When SnPt2Ca2 in Immm, no. 71 is calculated with r²SCAN, the density of states within about 0.2 eV of the Fermi level is 0.478 states/eV per atom, the Drude plasma energy (mean over directions) is 4.562 eV and the resistivity times mean free path, ρλ (mean over directions) is 16.83 10⁻¹⁶ Ω m².

We ran DFT-LDA on MgBaTe2 in Cm, no. 8 and found that its volume is 32.2 Å³/atom.

When SnLiAs in P6_3mc, no. 186 is calculated with r²SCAN, the density of states within about 0.2 eV of the Fermi level is 0.233 states/eV per atom.

When GaAlTe3 in Cc, no. 9 ((100) in-plane biaxial strain of -1%) is calculated with HSE, the longest distance from Te to its first shell of neighbours is 2.687 Å and the strain normal to the (100) plane is 0.331 %.

When L12 SnPd3 in Pm-3m, no. 221 ((111) in-plane biaxial strain of +1.5%) is calculated with PET-OMAD-S (machine-learned potential) (remark: without LO-TO splitting), the top optical phonon is 199 cm-1.

When HfSeH2 in R-3m, no. 166 ((0001) in-plane biaxial strain of -2%) is calculated with DD-r²SCANH, the calculated band gap is 1.24 eV.

We ran DD-r²SCANH on 2H-SnS2 in P-3m1 (+2.4% shear strain between [0001] and [11-20]) and found that its calculated band gap is 2.50 eV. In experiments on SnS2 (P-3m1), the band gap is 2.2 eV (n-type).

When TiO3 in P6322 (on the lattice of IrO3) is calculated with MN15-L, the net moment is 0.50 μB/atom.

When GaNiTi2 in P4/mmm, no. 123 (keeping the Sc2NiGa lattice) is calculated with DFT-LDA, the calculated band gap is 0.00 eV.

We ran Stillinger-Weber (force field) on Zn6SSeTe4 in P3m1, no. 156 and found that its shear modulus (Hill average) is 29.78 GPa, its Young's modulus (Hill average) is 78.95 GPa, its elastic constant C11 is 129.8 GPa, its elastic constant C12 is 64.25 GPa, its elastic constant C13 is 47.89 GPa and its elastic constant C33 is 106.8 GPa.

When ordered In0.2Al0.8Sb0.6As0.4 in I-4m2, no. 119 is calculated with HSE, the transverse speed of sound in a polycrystal is 2.778 km/s and the elastic Debye temperature is 303.6 K.

When Mg2SrH6 in P-31m, no. 162 (ε_biax = -2.25% in the (11-20) plane, all other strains zero) is calculated with PET-MAD-S 1.6 (machine-learned potential) (remark: without LO-TO splitting), the top optical phonon is 1406 cm-1.